Crystal, System, Theory, Remark, "Trap energy ET − EV for the +1/0 transition, with respect to the a-ZrO2 valence band [eV]", "Trap energy ET − EV for the -1/-2 transition, with respect to the a-ZrO2 valence band [eV]"
"O-vacancy complex with 2 N in place of 2 neighboring O, near the interface between amorphous ZrO2 and the amorphous Al2O3 beneath it", "0.1 Å deep in a-Al2O3, measured from interface 1", DFT-HSE06, one site in one model; a metastable level; the defect moves or rebonds away from this site; includes a wider rearrangement of the stack; this method missed its lab check, 2.33, 4.17